Computed values

| crystal | system | method | remark | result |
|---|---|---|---|---|
| amorphous InGaZnO4 of low density (4.75 g/cm³) | Zn atom (neighbours O at 1.83 and 2.09 Å; H at 1.63 Å; nearest metal In at 2.76 Å; 1.63 Å from the defect) at an O vacancy holding one H (charge 0; as H on metal; the missing O was bonded to 2 In and 1 Zn; nearest metals Zn at 1.7 Å, In at 2.3 Å, In at 2.4 Å, Ga at 3.2 Å and Ga at 3.7 Å) | HSE06 on r2SCAN geometries | not checked against measurements; a learned potential made the glass; the isotropic part lacks core polarization; this form is never the stable one in HSE06 | A$_{iso}$(⁶⁷Zn) 0.3 MHz; smallest-magnitude ⁶⁷Zn A-tensor principal component -4.1 MHz; intermediate-magnitude ⁶⁷Zn A-tensor principal component -5.8 MHz; principal ⁶⁷Zn hyperfine coupling constant of largest magnitude 10.9 MHz |
| amorphous SiO2 | one CO molecule, at one cell's lowest site, centred 3.07 Å from the nearest atom of the undisturbed glass, closest contact C to O 3.04 Å, at rest | r2SCAN+rVV10 | a learned potential made the glass | highest harmonic eigenfrequency of the guest with the glass immobilised 2180 cm⁻¹; harmonic vibrational frequency of the guest's 2nd highest mode with the glass atoms frozen 130 cm⁻¹; 3rd highest harmonic normal-mode frequency of the gas species with the glass network fixed 100 cm⁻¹; 4th highest harmonic frequency from the guest-only partial Hessian 80 cm⁻¹; 5th highest harmonic frequency from the guest-only partial Hessian 50 cm⁻¹; 6th highest harmonic frequency from the guest-only partial Hessian 40 cm⁻¹ |